Computed values

(010) Ba4ZnGaN4 surface in Cmmm; r²SCAN+rVV10; surface formation energy 0.65 J/m²
m-tantalum trisulfide; DFT (r2SCAN); smallest eigenvalue of the plasma frequency tensor 0.33 eV; second-largest principal plasma energy ħω_p as a fraction of the largest 0.19; fraction of incident solar radiation absorbed by a flat surface 66 %; luminous transmittance in daylight (10 nm film) 45 %; plasmonic quality factor −ε1/ε2 at 633 nm 0.00; 633 nm reflectivity 31 %